We ran r2SCAN+rVV10 on GaN(10-10) with one OH on each top Ga and one H on each top N, after adsorption of 1.0 HCl per nm² (lateral cell area of 0.99 nm²) (remark: a rebuilt layer, which a real surface needn't reach) and found that its mean net Bader charge before modification, lifted surface N atoms bonded to 1 added H atoms is -1.51 e and its post-modification mean Bader charge, lifted surface N bonded to 1 added H is -1.13 e.
We ran r2SCAN+rVV10 on S-covered CoSi2(111), Si-Co-Si trilayer terminated (8.2 S per nm², starting from the bare surface) (lateral cell area of 1.10 nm²) (remark: a rebuilt layer, which a real surface needn't reach) and found that its mean net Bader charge before modification, lifted surface Si atoms bonded to 3 added S atoms is 0.41 e and its post-modification mean Bader charge, lifted surface Si bonded to 3 added S is 1.95 e.
We ran r2SCAN+rVV10 on Ge(111) terminated with 1 ML Cl (one per top Ge atom) and carrying an extra 9.6 Cl/nm² (lateral cell area of 1.25 nm²) (remark: a rebuilt layer, which a real surface needn't reach) and found that its mean net Bader charge before modification, lifted surface Ge atoms bonded to 1 added Cl atoms is 0.26 e, its post-modification mean Bader charge, lifted surface Ge bonded to 1 added Cl is 0.77 e, its avg. d(Ge–Ge) of intact backbonds before modification (lifted surface Ge bound to 1 added Cl) is 2.436 Å and its average length of the intact Ge–Ge back bonds after surface modification, for a lifted surface Ge bonded to 1 added Cl is 2.444 Å.
When Cl-adsorbed diamond(100) (θ = 15.8 Cl/nm², clean starting surface: 2×1, symmetric dimers) (lateral cell area of 1.01 nm²) is calculated with r2SCAN+rVV10 (remark: a rebuilt layer, which a real surface needn't reach; r2SCAN+rVV10's magnetism here may be an artefact), the mean net Bader charge before modification, lifted surface C atoms bonded to 1 added Cl atoms is 0.03 e, the post-modification mean Bader charge, lifted surface C bonded to 1 added Cl is 0.12 e, the avg. d(C–C) of intact backbonds before modification (lifted surface C bound to 1 added Cl) is 1.507 Å and the average length of the intact C–C back bonds after surface modification, for a lifted surface C bonded to 1 added Cl is 1.409 Å.